{"formula": "bare (010) face of beta-Ga2O3", "case": "I atom (bonded to Ga of the surface) of reacted SiH2I2 (split into SiH2 (on O) and 2 × I (on Ga)), coverage 0.73 per nm²", "xc": "r2SCAN on r2SCAN+rVV10 geometries", "remark": "the surface is metastable, as it has a lower form; other products may be lower", "Bader charge of I (ground state) [e]": -0.43, "Bader charge of I (with the core hole, counting its charge) [e]": 0.20, "adsorbate's gain of Bader electrons with the core hole (which overstates the charge transfer)": 0.36}
{"formula": "monolayer GaSe-type InTe on a polar monolayer of α-In2Se3-type Ga2Se3", "case": "√3×√3 on 2×2 cells, rotated by 30°, the polar layer strained to fit, the polar layer's dipole towards GaSe-type InTe, which lies on its fourfold side", "xc": "rev-vdW-DF2 with spin-orbit coupling", "remark": "not checked against measurements", "conduction band offset (GaSe-type InTe's edge minus the polar layer's) [eV]": -0.280, "conduction band edge of GaSe-type InTe relative to the vacuum below the polar layer [eV]": -5.356}
{"formula": "non-crystalline In–Ga–Zn oxide with [In]:[Ga]:[Zn] = 5:1:6", "case": "Zn atom (bonded to 5 O; 3.66 Å from the defect) at an O vacancy holding one H (charge +1; as H on metal; the missing O was bonded to 2 In and 2 Zn; nearest metals In at 1.8 Å, In at 2.1 Å, Zn at 2.4 Å, Zn at 2.7 Å and Zn at 2.9 Å)", "xc": "r²SCAN", "remark": "such values missed their lab check; a learned potential made the glass; includes a lasting rearrangement of the glass", "quadrupole coupling C_Q of ⁶⁷Zn [MHz]": -12.4, "field-gradient asymmetry η": 0.79}
{"formula": "aqueous conversion of [Pb(C6H6O7)(H2O)5] (pentagonal pyramidal, singlet, ligand bound by 1 carboxyl O, protonated at alcohol O and carboxyl O) to [Pb(C6H6O7)(H2O)] (seesaw, singlet, ligand bound by 1 alcohol OH and 2 carboxyl O, protonated at carboxyl O and coordinated alcohol O)", "case": "balanced by liquid water; ligand, in any protonation state: citrate", "xc": "ωB97M-V/SMD//B3LYP-D4 with 12 explicit outer waters and a learned potential's vibrations", "remark": "not checked against measurements; unsure by about 10 kJ/mol", "standard Gibbs energy change at 25 °C [kJ/mol]": 13.0}
{"formula": "amorphous InGaZnO4", "case": "Zn atom (neighbours O at 1.86, 1.99, 2.13 and 2.20 Å; nearest metal Ga at 2.91 Å; 2.14 Å from the defect) at an O vacancy (charge +2; the missing O was bonded to 2 Ga and 1 Zn; nearest metals Zn at 2.1 Å, Ga at 2.4 Å, Zn at 2.9 Å, Ga at 2.9 Å and In at 3.1 Å)", "xc": "HSE06 ΔSCF on r2SCAN geometries", "remark": "not checked against measurements; a learned potential made the glass; without the cell's charged background, about 0.2 eV higher per unit of positive charge", "core-level Zn 2p binding-energy shift (relative to its element's mean in the defect-free film) [eV]": 0.47}
{"formula": "individual In atom on the (111) surface of Ir", "xc": "transition-state theory on r2SCAN+rVV10", "remark": "this method missed its lab check on barriers; only a scale, as the barrier is under 3 kT", "rate per path of hopping in the easiest direction (25 °C) [s⁻¹]": 9.4e+10, "rate per path of hopping in the easiest direction (100 °C) [s⁻¹]": 1.6e+11, "rate per path of hopping in the easiest direction (250 °C) [s⁻¹]": 2.7e+11, "rate per path of hopping in the easiest direction (400 °C) [s⁻¹]": 3.8e+11}
{"formula": "zinc-blende ZnS(110), with one H2S for each top Zn, a third of them split into SH and H", "case": "loss peak (mostly the scissor of SH2 bonded to Zn; the higher in wavenumber of 2 such) in the infrared difference spectrum (after less before, reacting groups only, field normal to the surface, 20 cm-1 line width) of the step S-H* + MoO2Cl2 → S-MoO2Cl* + HCl, 1.2 nm² cell", "xc": "r2SCAN+rVV10", "remark": "the product may have lower forms", "harmonic wavenumber [cm-1]": 1170}
{"formula": "H interstitial in an amorphous In-Al mixed oxide (In:Al = 2:1 by moles of metal)", "case": "Fermi level at the conduction band minimum, against ½H2", "xc": "HISS", "remark": "a learned potential made the glass; not checked against measurements; some of its traps are shallow in r2SCAN, and may ionise in a larger cell", "standard deviation over sites of the formation energy (charge -1) [eV]": 0.45}